Simulation summary

When KNbS2 in P63/mmc is calculated with G₀W₀@r2SCAN, the G₀W₀ conduction-band complexity factor is 8.3, the me* (G0W0, lightest direction) is 0.58 m₀, the electron effective mass m* from one-shot GW along the axis of largest mass is 1.17 m₀, the assured G₀W₀ conduction-band complexity factor is 8 and the assured conduction-band density of states effective mass in the G0W0 approximation is 3.29 m₀.